Within r2SCAN+rVV10, Y₈SbTe₄Se₃ (space group No. 166) is found to have a band centre from the Fermi level (filled shells, Te 5s) of -12.67 eV, an electrons per atom (filled shells, Te 5p) of 4.6, a band centre from the Fermi level (filled shells, Te 5p) of -4.29 eV, an electrons per atom (filled shells, Se 4p) of 4.5 and a band centre from the Fermi level (filled shells, Se 4p) of -5.36 eV. AuGaCl₅ (space group No. 15) was studied in r2SCAN+rVV10, where its band centre from the Fermi level (filled shells, Cl 3p) equals -3.20 eV. La₄GeTe₃ (space group No. 139) was studied in r2SCAN+rVV10, where its band centre from the Fermi level (filled shells, Ge 4p) equals -1.51 eV, its electrons per atom (filled shells, Te 5s) equals 1.6, its band centre from the Fermi level (filled shells, Te 5s) equals -12.11 eV, its electrons per atom (filled shells, Te 5p) equals 4.4 and its band centre from the Fermi level (filled shells, Te 5p) equals -3.87 eV. La₄SbAs₂S (space group No. 74) was studied in r2SCAN+rVV10, where its band centre from the Fermi level (filled shells, S 3p) equals -4.11 eV. Y₃Te₂S (space group No. 164) was studied in r2SCAN+rVV10, where its band centre from the Fermi level (filled shells, S 3p) equals -5.65 eV. Within r2SCAN+rVV10, InCrTe₂ (space group No. 164) is found to have a band centre from the Fermi level (filled shells, Te 5s) of -11.63 eV, an electrons per atom (filled shells, Te 5p) of 4.4 and a band centre from the Fermi level (filled shells, Te 5p) of -3.23 eV. Within r2SCAN+rVV10, AuSn₄Se₂S (space group No. 10) is found to have a band centre from the Fermi level (filled shells, Se 4p) of -3.72 eV, an electrons per atom (filled shells, S 3p) of 4.6 and a band centre from the Fermi level (filled shells, S 3p) of -4.11 eV. TlMo3Te3 (space group P63/m) was studied in r2SCAN+rVV10, where its band centre from the Fermi level (filled shells, Te 5s) equals -12.00 eV, its electrons per atom (filled shells, Te 5p) equals 4.3 and its band centre from the Fermi level (filled shells, Te 5p) equals -3.48 eV. Nb₃SiTe₆ (space group No. 62) was studied in r2SCAN+rVV10, where its band centre from the Fermi level (filled shells, Te 5p) equals -2.84 eV. Within r2SCAN+rVV10, Fr₂TlAgI₆ (space group No. 225) is found to have a band centre from the Fermi level (filled shells, I 5p) of -1.56 eV. TiSnS4 (space group C2/m) was studied in r2SCAN+rVV10, where its band centre from the Fermi level (filled shells, S 3p) equals -2.52 eV. Within r2SCAN meta-GGA, Zr₅Sn₂C₃ (space group No. 166) is found to have a band centre from the Fermi level (filled shells, C 2p) of -3.36 eV.